First-principles data

Ge at the coincidence interface of Rh(111) with Al-terminated α-Al2O3(0001), substituting on the most compressed Rh site, one solute atom per 0.75 nm², matched at 3:1 surface cells, rotated by 30°, Al2O3 strained by -2.2% and -2.2% / DFT-r2SCAN (remark: not checked against measurements; an idealized interface, with no sites tried inside the Al2O3; the cell's two interfaces act on each other across the thin layer; the host has moments that may be an artifact) / energy of the segregated solute minus that of the solute on a substitutional site in bulk Rh -0.22 eV
reaction Si2H6* → 2 SiH3* on Si-terminated tetragonal MoSi2(112) precovered with 2.4 (CH3)3CN per nm², surface cell area 1.65 nm² / harmonic transition-state theory on optB88-vdW//rev-vdW-DF2 (remark: the same calculation in rev-vdW-DF2 missed its lab check on clean surfaces' barriers) / decadic logarithm of the forward rate coefficient in s⁻¹ at 200 °C -3.8 / decadic logarithm of the forward rate coefficient in s⁻¹ at 300 °C -1.3 / decadic logarithm of the forward rate coefficient in s⁻¹ at 400 °C 0.4 / log10 of the backward rate constant in site⁻¹ s⁻¹ at 300 °C and unit coverages -4.3 / log10 γ (reaction probability per gas-phase collision with the surface, no blocking by the layer, 300 °C) -12.7